DFT results

Task: estimate the PBEsol+SOC result for Zn substituting for Ge in GeCu2O4 (space group C2/c) (1 in 4).
Answer: net spin moment of the cell 0.000 μB, largest spin moment on one atom 0.344 μB and largest orbital moment on one atom, in size 0.022 μB